First-principles data

According to r²SCAN+rVV10, a surface Al atom (bonded to 4 N; 0.8 Å below the surface's top heavy atom; one of 6 alike) of pristine AlN (101̄0) facet has a shortest Al–N bond length of 1.83 Å and a longest Al–N bond length of 1.96 Å.